Simulation summary

GGA-PBEsol run on tetragonal Al8ZnPt4Ni6Ti (I-4) finished: mean atomic volume = 12.9 Å^3/atom
r²SCAN+rVV10 run on LaAlN (P4/nmm) finished: B0 = 107 GPa
r²SCAN+U run on orthorhombic Ti2W3O13 (titanium tungsten oxide) (C222_1) finished: formation energy = -2.54 eV/atom
r²SCAN run on triclinic LiNb6O12 (lithium niobium oxide) (P-1) finished: G = 96 GPa, modulus of elasticity = 251 GPa
r²SCAN+rVV10 run on Ga2Al2Ge4TeSe3 (R3m) finished: B0 = 36 GPa
r²SCAN run on orthorhombic Re23OsAl24Si24 (rhenium osmium aluminum silicide) (Amm2) finished: density ρ = 9.95 g/cm3, E_compound − E_competing phases = 58 meV/atom, E_coh per atom = 5.74 eV/atom, density of states at the Fermi level = 0.11 per eV per atom
r²SCAN+rVV10 run on orthorhombic CaRuO4 (calcium ruthenium oxide) (Pbcn), (1 1 1) surface finished: specific surface energy = 0.61 J/m²
r²SCAN+rVV10 run on monoclinic Cs2NH2 (1 1 2) (C2) (remark: perhaps lowered by a distortion) finished: specific surface energy = 0.13 J/m²
r²SCAN run on tetragonal Mn5Si2 (manganese silicide) (P4_12_12), (1 1 0) surface finished: ΔE_ads of undissociated NH3 at the r²SCAN level = -1.00 eV
r²SCAN run on Ca2ZrO4 (Pbam), (111) surface finished: ΔE_ads of undissociated H2 at the r²SCAN level = -0.15 eV
r²SCAN run on monoclinic Ta3GaSi5 (tantalum gallium silicide) (C2), (2 0 -1) surface finished: E_vac − EF = 4.37 eV
HSE run on monoclinic Ca8As2S5 (P2_1/c) finished: calculated band gap = 1.90 eV